Task: estimate the DFT (r2SCAN) result for interstitial Cd (Cd_{i}) diffusion in TiC (titanium carbide) in Fm-3m (remark: not checked against measurements).
Answer: migration barrier in all three dimensions 4.25 eV, solution energy at the highest saddle point, relative to bulk Cd 12.82 eV, energy cost of the true interstitial over the most stable form, where it replaces a host atom on its site 3.30 eV and diffusion barrier between interstitial sites, excluding paths that rest on a host atom's site 1.14 eV

Q: What does PBEsol on r²SCAN geometries give for vacancy-mediated migration of Cd in Al3 Ni2 in P-3m1 (substitutional on the Al site, paired with V_Al) (remark: not checked against measurements; an upper bound; activation energies built on it missed their lab check)?
A: The E_m in the (001) plane is 1.03 eV, the upper limit on the migration energy for diffusion in all three dimensions is 1.59 eV and the E_saddle,max (solute hops) − E_min (solute–vacancy pair) is 0.65 eV.

Task: estimate the optB86b-vdW on r²SCAN geometries result for interstitial Au (Au_{i}) diffusion in WC (tungsten carbide) in P-6m2 (remark: not checked against measurements).
Answer: E_m in the (001) plane 2.47 eV, upper limit on the migration energy for diffusion in all three dimensions 4.31 eV, solution energy at the highest saddle point, relative to bulk Au 15.72 eV, energy cost of the true interstitial over the most stable form, where it replaces a host atom on its site 1.15 eV and diffusion barrier between interstitial sites, excluding paths that rest on a host atom's site 4.65 eV

Task: estimate the RPBE result for diffusion of the interstitial Cu along the Σ9 (221)[1-10] symmetric tilt grain boundary in rock-salt TiN (remark: not checked against measurements; a path might leave an antisite behind).
Answer: E_m along [11-4] 4.14 eV, excess migration barrier over bulk for the easiest direction 0.28 eV and migration barrier in the easiest direction minus the bulk's, plus the segregation energy -5.73 eV

Task: estimate the PBEsol on r²SCAN geometries result for vacancy-mediated migration of Cd in PtAl2 (platinum dialuminide) in Fm-3m (substitutional on the Al site, paired with V_Al) (remark: not checked against measurements; activation energies built on it missed their lab check).
Answer: migration barrier in all three dimensions 0.92 eV and E_saddle,max (solute hops) − E_min (solute–vacancy pair) 0.54 eV

Task: estimate the PBEsol on r²SCAN geometries result for interstitial Be (Be_{i}) diffusion in Al1 N1 Ti2 in P63/mmc (remark: not checked against measurements).
Answer: E_m in the (001) plane 0.88 eV, upper limit on the migration energy for diffusion in all three dimensions 4.49 eV and solution energy at the highest saddle point, relative to bulk Be 2.05 eV

Task: estimate the optB86b-vdW on r²SCAN geometries result for interstitial Be (Be_{i}) diffusion in NbB2 (niobium diboride) in P6/mmm (remark: not checked against measurements).
Answer: E_m in the (001) plane 1.50 eV, migration barrier in all three dimensions 1.61 eV, solution energy at the highest saddle point, relative to bulk Be 6.43 eV, energy cost of the true interstitial over the most stable form, where it replaces a host atom on its site 0.78 eV and diffusion barrier between interstitial sites, excluding paths that rest on a host atom's site 0.72 eV

Task: estimate the RPBE on r²SCAN geometries result for vacancy-mediated migration of Sb in ZrN (zirconium nitride) in Fm-3m (substitutional on the Zr site, paired with V_Zr) (remark: not checked against measurements; activation energies built on it missed their lab check).
Answer: migration barrier in all three dimensions 3.68 eV and E_saddle,max (solute hops) − E_min (solute–vacancy pair) 1.44 eV

Task: estimate the optB86b-vdW on r²SCAN geometries result for vacancy-mediated migration of Re in TiSi2 (titanium disilicide) in Cmcm (Ti-site substitution plus Ti vacancy, a < c < b cell convention) (remark: not checked against measurements; an upper bound; activation energies built on it missed their lab check).
Answer: E_m along [001] 4.65 eV, upper estimate of the hopping barrier for two-dimensional migration within the (010) plane 5.22 eV, upper limit on the migration energy for diffusion in all three dimensions 6.56 eV and E_saddle,max (solute hops) − E_min (solute–vacancy pair) 4.01 eV

Task: estimate the PBEsol on r²SCAN geometries result for Hf migration by the vacancy mechanism in Ta2AlC in P63/mmc (starting from Hf on Al's site and a vacancy of Al, whose lowest pair has Hf moved to Ta's site) (remark: not checked against measurements; activation energies built on it missed their lab check).
Answer: E_m in the (001) plane 1.24 eV and E_saddle,max (solute hops) − E_min (solute–vacancy pair) 1.24 eV

Q: What does PBEsol on r²SCAN geometries give for vacancy-mediated migration of Mo in IrSi (iridium monosilicide) in Pnma (Ir-site species + V_Ir pair, cell setting with b < a < c) (remark: not checked against measurements; an upper bound; activation energies built on it missed their lab check)?
A: The E_m along [010] is 2.98 eV, the upper estimate of the hopping barrier for two-dimensional migration within the (100) plane is 3.26 eV, the upper limit on the migration energy for diffusion in all three dimensions is 3.38 eV and the E_saddle,max (solute hops) − E_min (solute–vacancy pair) is 2.98 eV.

Task: estimate the RPBE result for diffusion of the pair of substitutional Cu and a vacancy on Al sites along the Σ5 (310)[001] symmetric tilt grain boundary in CsCl-type RhAl (remark: not checked against measurements).
Answer: E_m along [001] 1.15 eV, E_m along [1-30] 4.07 eV, excess migration barrier over bulk for the easiest direction -1.09 eV and migration barrier in the easiest direction minus the bulk's, plus the segregation energy -1.33 eV

Task: estimate the RPBE on r²SCAN geometries result for vacancy-mediated migration of Os in Ti5Si3 (pentatitanium trisilicide) in P63/mcm (substitutional on the Ti site, paired with V_Ti) (remark: not checked against measurements; activation energies built on it missed their lab check).
Answer: E_m along [001] 2.96 eV, upper limit on the migration energy for diffusion in all three dimensions 3.47 eV and E_saddle,max (solute hops) − E_min (solute–vacancy pair) 2.96 eV

Task: estimate the RPBE on r²SCAN geometries result for vacancy-mediated migration of Be in NiSi2 (nickel disilicide) in Fm-3m (substitutional on the Si site, paired with V_Si) (remark: not checked against measurements; an upper bound; activation energies built on it missed their lab check).
Answer: migration barrier in all three dimensions 1.34 eV and E_saddle,max (solute hops) − E_min (solute–vacancy pair) 1.26 eV

Task: estimate the DFT-PBEsol result for diffusion of the Si self-interstitial along the coincidence interface of tetragonal MoSi2(110) with Ta-terminated WC-type TaN(0001) (commensurate 4:9 interface supercell, rotated 0.1°, TaN strained 2.8%/2.5%) (remark: the same calculation in r2SCAN missed its lab check; an idealized interface).
Answer: E_m along [-111] 0.95 eV, migration barrier in the plane, perpendicular to [-111] 0.95 eV, excess migration barrier over bulk for the easiest direction 0.53 eV and migration barrier in the easiest direction minus the bulk's, plus the segregation energy -1.44 eV

Q: What does RPBE give for diffusion of the Al self-interstitial along the coincidence interface of RuAl(110) with N-terminated TiN(111) (commensurate 13:21 interface supercell, rotated 11.3°, TiN strained 1.7%/-1.2%) (remark: the same calculation in r2SCAN missed its lab check; an idealized interface)?
A: The E_m along [001] is 1.69 eV and the E_m along [1-10] is 1.69 eV.

Task: estimate the RPBE on r²SCAN geometries result for interstitial Mn (Mn_{i}) diffusion in Ni3Si (trinickel silicide) in Pm-3m (remark: not checked against measurements).
Answer: E_m in the (100) plane 0.76 eV, migration barrier in all three dimensions 1.23 eV, solution energy at the highest saddle point, relative to bulk Mn 4.04 eV, energy cost of the true interstitial over the most stable form, where it replaces a host atom on its site 0.66 eV and diffusion barrier between interstitial sites, excluding paths that rest on a host atom's site 0.82 eV

Q: What does optB86b-vdW on r²SCAN geometries give for interstitial Mg (Mg_{i}) diffusion in N5 Ta4 in I4/m (remark: not checked against measurements; a lower path may be missing)?
A: The E_m along [001] is 4.69 eV, the upper limit on the migration energy for diffusion in all three dimensions is 5.32 eV and the solution energy at the highest saddle point, relative to bulk Mg is 4.18 eV.

Q: What does optB86b-vdW on r²SCAN geometries give for La migration by the vacancy mechanism in ZrB2 in P6/mmm (on Zr's site, paired with a vacancy of Zr) (remark: not checked against measurements; activation energies built on it missed their lab check)?
A: The E_m in the (001) plane is 5.77 eV, the upper limit on the migration energy for diffusion in all three dimensions is 9.06 eV and the E_saddle,max (solute hops) − E_min (solute–vacancy pair) is 3.17 eV.

Q: What does DFT (r2SCAN) give for diffusion of the pair of substitutional Si and a vacancy on Al sites along the Σ5 (310)[001] symmetric tilt grain boundary in CsCl-type IrAl (remark: not checked against measurements)?
A: The E_m along [001] is 1.30 eV, the E_m along [1-30] is 3.89 eV, the excess migration barrier over bulk for the easiest direction is -1.33 eV and the migration barrier in the easiest direction minus the bulk's, plus the segregation energy is -1.59 eV.

Q: What does RPBE on r²SCAN geometries give for interstitial Ga (Ga_{i}) diffusion in TiB2 (titanium diboride) in P6/mmm (remark: not checked against measurements)?
A: The E_m in the (001) plane is 2.85 eV, the migration barrier in all three dimensions is 3.05 eV, the energy cost of the true interstitial over the most stable form, where it replaces a host atom on its site is 2.47 eV and the diffusion barrier between interstitial sites, excluding paths that rest on a host atom's site is 0.38 eV.

Q: What does optB86b-vdW on r²SCAN geometries give for vacancy-mediated migration of Ga in Al1 Sc1 in Pm-3m (substitutional on the Al site, paired with V_Al) (remark: not checked against measurements; the whole cell distorts, so it may depend on the cell's size; an upper bound; activation energies built on it missed their lab check)?
A: The migration barrier in all three dimensions is 2.49 eV and the E_saddle,max (solute hops) − E_min (solute–vacancy pair) is 2.19 eV.

Q: What does rev-vdW-DF2 give for diffusion of the interstitial H along the coincidence interface of tetragonal MoSi2(110) with two sheets of graphene (matched at 4:13 surface cells, rotated by 13.9°, graphene strained by 2.1% and 1.8%) (remark: the same calculation in r2SCAN missed its lab check; an idealized interface)?
A: The E_m along [-111] is 0.66 eV, the migration barrier in the plane, perpendicular to [-111] is 0.66 eV, the excess migration barrier over bulk for the easiest direction is 0.31 eV and the migration barrier in the easiest direction minus the bulk's, plus the segregation energy is -0.88 eV.

Task: estimate the hybrid DFT (HSE06) result for interstitial Al (Al_{i}) diffusion in cubic zinc sulphide (path: the lowest for long-range travel, charge +1) (remark: not checked against measurements).
Answer: migration barrier 0.71 eV

Task: estimate the DFT-PBEsol result for diffusion of the Ni self-interstitial along the coincidence interface of NiAl(110) with N-terminated wurtzite AlN(000-1) (commensurate 8:11 interface supercell, rotated 12.4°, AlN strained 3.7%/-2.7%) (remark: the same calculation in r2SCAN missed its lab check; an idealized interface; may depend on the cell's width).
Answer: E_m along [1-10] 1.45 eV

Task: estimate the RPBE result for diffusion of the pair of substitutional Al and a vacancy on Si sites along the (103)[010] symmetric tilt grain boundary in C11b WSi2 (remark: not checked against measurements).
Answer: E_m along [010] 1.52 eV, E_m along [-301] 2.24 eV, excess migration barrier over bulk for the easiest direction 0.90 eV and migration barrier in the easiest direction minus the bulk's, plus the segregation energy -0.35 eV

Task: estimate the DFT (r2SCAN) result for diffusion of the interstitial C along the Σ5 (210)[001] symmetric tilt grain boundary in CsCl-type RuAl (remark: not checked against measurements).
Answer: E_m along [001] 0.78 eV, E_m along [1-20] 2.45 eV, excess migration barrier over bulk for the easiest direction -0.93 eV and migration barrier in the easiest direction minus the bulk's, plus the segregation energy -1.54 eV

Q: What does PBEsol on r²SCAN geometries give for Pt migration by the vacancy mechanism in CoSi2 in Fm-3m (starting from Pt on Si's site and a vacancy of Si, whose lowest pair has Pt moved to Co's site) (remark: not checked against measurements; a structure wasn't relaxed in its final electronic state; an upper bound; activation energies built on it missed their lab check)?
A: The migration barrier in all three dimensions is 1.91 eV and the E_saddle,max (solute hops) − E_min (solute–vacancy pair) is 1.91 eV.

Task: estimate the DFT (r2SCAN) result for Ca migration by the vacancy mechanism in HfN in Fm-3m (on Hf's site, paired with a vacancy of Hf) (remark: not checked against measurements; activation energies built on it missed their lab check).
Answer: migration barrier in all three dimensions 4.75 eV and E_saddle,max (solute hops) − E_min (solute–vacancy pair) 3.68 eV

Task: estimate the optB86b-vdW on r²SCAN geometries result for vacancy-mediated migration of Pt in MoP (molybdenum phosphide) in P-6m2 (substitutional on the Mo site, paired with V_Mo) (remark: not checked against measurements; a structure wasn't relaxed in its final electronic state; a saddle isn't fully relaxed; an upper bound; activation energies built on it missed their lab check).
Answer: E_m in the (001) plane 3.75 eV, upper limit on the migration energy for diffusion in all three dimensions 5.33 eV and E_saddle,max (solute hops) − E_min (solute–vacancy pair) 0.66 eV

Q: What does HSE06 on r²SCAN geometries give for vacancy-mediated Mo self-diffusion in Mo2C (dimolybdenum carbide) in Pbcn (self-diffusion, axes a < c < b) (remark: not checked against measurements; a hybrid on so coarse a k-mesh is unreliable in a metal; activation energies built on it missed their lab check)?
A: The E_m in the (010) plane is 2.65 eV.

Q: What does DFT-PBEsol give for diffusion of the pair of substitutional Ru and a vacancy on Ni sites along the (011) twin boundary in MnP-type NiSi (remark: not checked against measurements)?
A: The E_m along [100] is 2.61 eV, the E_m along [01-1] is 2.61 eV, the excess migration barrier over bulk for the easiest direction is -0.20 eV and the migration barrier in the easiest direction minus the bulk's, plus the segregation energy is -0.52 eV.